Calculated properties

Q: What does rev-vdW-DF2 give for an ordered monolayer of the sulfonic acid C18H38O3S (R-SO3H → RSO3* + H*, R = octadecyl, H* on a surface anion) on unmodified GaN (10-10) surface (4.06 molecules per nm², 2 per cell) (remark: this kind of calculation missed its lab check; such changes were mostly too negative)?
A: The vacuum level shift ΔE_vac on coating, excluding band bending is -0.10 eV.

Q: What does rev-vdW-DF2 give for an ordered monolayer of the phosphonic acid C18H39O3P (R-PO(OH)2 → RPO3H* + ½ H2, R = octadecyl) on Rh(111) (clean surface) (4.6 molecules per nm², 2 per cell) (remark: this kind of calculation missed its lab check; such changes were mostly too negative)?
A: The work-function modification Δϕ due to the coating is -1.52 eV.

Task: estimate the optB88-vdW on rev-vdW-DF2 geometries result for an ordered monolayer of the thiol C6H6S (R-SH → RS* + H*, R = phenyl, H* on a surface anion) on bare tetragonal SrTiO3(001), TiO2-ended (3.3 molecules per nm², 1 per cell) (remark: this kind of calculation missed its lab check; such changes were mostly too negative).
Answer: vacuum level shift ΔE_vac on coating, excluding band bending -0.01 eV